First-principles data

Compound; Space group; System; Functional; Remark; Result
α-Al2O3; R-3c; P on Al's site, charge +2, atom: Al with 6 O at 1.81 to 2.24 Å, 3.6 Å from the defect; PBEsol ΔSCF on r2SCAN geometries; such values missed their lab check, which had only other elements; core-level Al 2p binding-energy shift (relative to the perfect crystal) 0.82 eV
Al0.25Ga0.75N(0001)–Al2O3 interface structure; -; "Al atom (bonded to 1 F at 1.69 Å, 2 O at 1.74 to 1.81 Å and 1 N at 1.82 Å; bonded to the added F; 0.7 Å into the amorphous Al2O3 from the interface at the N face (000-1) of Al0.25Ga0.75N) at an O vacancy with added 2 F (charge 0; 1.2 Å into the amorphous Al2O3 from the interface at the N face (000-1) of Al0.25Ga0.75N) in a stack"; HSE06 ΔSCF; "atoms' shifts narrowly missed their lab check; one small model of the interface; the glass has partly ordered; the frozen core made Al's shifts 12% off in test molecules"; core-level Al 2p binding-energy shift (relative to the same atom without the defect) 0.40 eV
wurtzite AlN; P63mc; Ca on Al's site, charge -1, atom: Al with 4 N at 1.82 to 1.91 Å, 3.2 Å from the defect; HSE06 ΔSCF on r2SCAN geometries; such values missed their lab check, which had only other elements; core-level Al 2p binding-energy shift (relative to the perfect crystal) -0.68 eV
amorphous Al2O3 on amorphous InGaZnO4; -; "Al atom (bonded to 1 F at 1.73 Å and 3 O at 1.74 to 1.75 Å; bonded to the added F; 3.7 Å into the amorphous Al2O3 from the interface) at an O vacancy with added F (charge +1; 2.3 Å into the amorphous Al2O3 from the interface) in a stack"; r2SCAN ΔSCF on HSE06 geometries; "atoms' shifts narrowly missed their lab check; one small model of the interface; the frozen core made Al's shifts 12% off in test molecules"; core-level Al 2p binding-energy shift (relative to the mean line inside the amorphous Al2O3 without the defect) 0.24 eV
amorphous Al2O3 on amorphous SiO2; -; "Al atom (bonded to 1 H at 1.62 Å and 4 O at 1.74 to 1.94 Å; bonded to the added H; 1.2 Å into the amorphous Al2O3 from the interface) at interstitial H (charge -1; 0.5 Å into the amorphous Al2O3 from the interface) in a stack"; PBEsol ΔSCF on HSE06 geometries; "atoms' shifts narrowly missed their lab check; one small model of the interface; includes a wider rearrangement of the stack; the frozen core made Al's shifts 12% off in test molecules"; "core-level Al 2p binding-energy shift (relative to the mean line inside the amorphous Al2O3 without the defect) -0.72 eV; initial-state part of the Al 2p shift (relative to the mean line inside the amorphous Al2O3 without the defect) -0.57 eV; final-state (screening) part of the Al 2p shift (relative to the mean line inside the amorphous Al2O3 without the defect) -0.15 eV"
amorphous Al2O3 on an amorphous Si3N4 substrate; -; "Al atom (bonded to 3 O at 1.82 to 1.98 Å and 2 N at 1.82 to 2.10 Å; 0.5 Å into the amorphous Si3N4 from the interface) in a stack"; PBEsol ΔSCF on HSE06 geometries; "atoms' shifts narrowly missed their lab check; one small model of the interface; the frozen core made Al's shifts 12% off in test molecules; the band offset between the layers probably has the wrong sign"; "core-level Al 2p binding-energy shift (relative to the mean line inside the amorphous Al2O3) -0.15 eV; initial-state part of the Al 2p shift (relative to the mean line inside the amorphous Al2O3) 0.22 eV; final-state (screening) part of the Al 2p shift (relative to the mean line inside the amorphous Al2O3) -0.37 eV"
amorphous Al2O3 on monolayer WSe2; -; "Al atom (bonded to 4 O at 1.69 to 1.78 Å; 6.1 Å into the amorphous Al2O3 from the interface) in a stack"; HSE06 ΔSCF on HSE06+D3(BJ) geometries; "atoms' shifts narrowly missed their lab check; one small model of the interface; the frozen core made Al's shifts 12% off in test molecules"; core-level Al 2p binding-energy shift (relative to the mean line inside the amorphous Al2O3) -0.21 eV
amorphous Al2O3 capacitor with TiN(001) electrodes; -; "Al atom (bonded to 4 O at 1.81 to 1.99 Å and 1 N at 1.93 Å; 2.0 Å into the amorphous Al2O3 from the electrode's outer plane) in a stack"; LAK ΔSCF on r2SCAN geometries; "atoms' shifts narrowly missed their lab check; one small model of the interface; the stack has a lower, rebuilt form; the shift's zero is unsure by a few tenths of an eV; the frozen core made Al's shifts 12% off in test molecules"; core-level Al 2p binding-energy shift (relative to the mean line 3 to 5.5 Å from the metal in the amorphous Al2O3) -0.74 eV